Simulation summary

AlCl4 on the mixed aluminum/cobalt-terminated CoAl (110) surface; rev-vdW-DF2 (remark: a bond is so stretched that an adsorbate may be little more than its pieces; some starts fell apart, so it may be short-lived); minimum adsorbate–surface Al–Co distance 2.47 Å; shortest aluminum-aluminum bond from adsorbate to surface 2.85 Å; minimum adsorbate–surface Cl–Co distance 2.31 Å; minimum adsorbate–surface Cl–Al distance 2.44 Å; max. Al-Cl bond length (adsorbate) 2.15 Å
AlCl3 adsorbate on a clean CoSi2(111) substrate ending in a Si/Co/Si trilayer, molecularly adsorbed at 0.91 per nm²; rev-vdW-DF2; shortest Al-Co bond length between adsorbate and surface 2.38 Å